DFT results

amorphous ternary oxide containing gallium and zinc in a mole ratio of 1 to 5, Zn atom (bonded to 3 O and 1 H; to 4 O without the defect; 1.81 Å from the defect) at an O vacancy holding two H (charge 0; as two H on metals; the missing O was bonded to 2 Ga and 1 Zn; nearest metals Ga at 1.8 Å, Zn at 2.0 Å, Ga at 2.8 Å, Zn at 3.2 Å and Zn at 3.3 Å); r²SCAN (remark: not checked against measurements; a learned potential made the glass; includes a lasting rearrangement of the glass; with the core hole its sign may differ); initial-state Zn 1s core-level binding energy shift relative to the Zn average in the defect-free film: 0.88 eV; initial-state ΔBE(Zn 1s) vs. the same atom without the defect: 0.68 eV